Calculated properties

[MACE-MPA-0 (machine-learned potential)] Al4CuIrRu2 (Pmmm, orthorhombic), neutral Ir vacancy defect, 32-atom supercell, referenced to the pure elements: defect formation energy = 1.82 eV